crystal & symmetry & system & functional & remark & result \\
\hline
MoSi2-type Au2Al & - & aluminum-site cobalt (Co_Al), 1 in 9 & PBEsol & - & substitution energy E_sub 1.7 eV \\
tetragonal Mg3Rh2Cu & No. 123 & (110)-oriented surface, 8.9 Å film & r²SCAN & - & workfunction 4.2 eV \\
trigonal Ti6Al2N & No. 164 & neutral aluminum on the titanium site (Al_Ti), 27-atom cell, from the pure elements & optB88-vdW & doubtful: it includes the strain energy of another functional's geometry & E_f 0.3 eV \\
SrPtPdO6 & P312 & (11-20) surface, 7.8 Å film & r²SCAN & - & mean nearest-neighbour (NN) spacing 1.965 Å; z_max − z_min of the slab's atomic positions 7.131 Å; closest atom–atom distance 1.825 Å \\
orthorhombic Cs4Ag2PAs & No. 38 & - & r²SCAN & - & V/N 36 Å3/atom \\
hexagonal LaInAl & No. 187 & (11-20)-oriented surface, 11.9 Å film & HSE06 & - & calculated Eg 0.0 eV \\
Pb4SnSSe4 & C2/m & - & rev-vdW-DF2 & doubtful: it includes the strain energy of another functional's geometry & ΔHf -0.6 eV per atom \\
monoclinic Hg5S3Se2 & No. 5 & - & vdW-DF2 & doubtful: the k-points may have missed a band edge, or a crossing of bands & calculated HOMO-LUMO gap 0.017 eV \\
tetragonal Cs2PbF2Cl2 & No. 139 & - & PBEsol & - & ΔHf -2.2 eV per atom \\
monoclinic Ca2MnBr6 & No. 12 & sheet, 2 layers & r2SCAN+rVV10 & - & mean nearest-neighbour (NN) spacing 2.779 Å; separation of the outermost nuclei along the surface normal 9.553 Å; mean layer spacing 6.310 Å \\
tetragonal LaRhPtAl2 & No. 129 & (100)-oriented surface, 6.5 Å film & PBEsol & - & workfunction 3.9 eV \\
monoclinic Ni3Sn2Sb2 & No. 8 & (010)-oriented surface, 10.1 Å film & r²SCAN & - & workfunction 4.6 eV \\
tetragonal Cd2SnSe4 & No. 121 & selenium-site antimony (Sb_Se), 1 in 20 & r2SCAN+rVV10 & - & net spin magnetization integrated over the cell 1 μ_B; maximum site-projected spin moment 0.391 μ_B \\
trigonal Cs3ClBr2 & No. 164 & (10-10)-oriented surface, 17.4 Å film & r²SCAN & - & surface formation energy 0.2 J/m2 \\
triclinic Cd3HgSeTe3 & No. 1 & - & HSE06 & - & calculated maximum gap around the Fermi energy 0.794 eV; calculated HOMO-LUMO gap 0.794 eV \\
Hf2MnIr & Fm-3m & - & mBEEF & - & electronic density of states near the Fermi level (within about 0.4 eV) 0.300 states/eV per atom \\